At the MACE-MPA-0 (machine-learned potential) level, CuNiSn in P-62m shows a softest optical mode frequency at q = 0 (negative if unstable) of 27.13 cm-1. At the GFN1-xTB (tight binding) level, Zr5S8 in R-3m (remark: doubtful: it relaxed to a cell whose proportions differ from the given one's by over 8%) shows a softest optical mode frequency at q = 0 (negative if unstable) of 41.01 cm-1. According to PET-OMat-S (machine-learned potential), TiPt2Si6 in P-3m1 has a softest optical mode frequency at q = 0 (negative if unstable) of 36.87 cm-1. According to PET-OMat-S (machine-learned potential), Pt3Ni5 in I-4m2 has a softest optical mode frequency at q = 0 (negative if unstable) of 88.66 cm-1. At the MACE-MPA-0 (machine-learned potential) level, BaSr2CaSn2Ti2O12 in R3m shows a softest optical mode frequency at q = 0 (negative if unstable) of -184.1 cm-1. At the PET-OMat-S (machine-learned potential) level, In3Al5As3Sb5 in R3m shows a softest optical mode frequency at q = 0 (negative if unstable) of 21.63 cm-1. According to SevenNet-0 (machine-learned potential), Y3Pd2Al in P4/mmm has a softest optical mode frequency at q = 0 (negative if unstable) of 42.87 cm-1. According to PET-OMat-S+D3(BJ) (machine-learned potential), Cs2SCl2Br4 in I4/mmm has a softest optical mode frequency at q = 0 (negative if unstable) of 39.05 cm-1.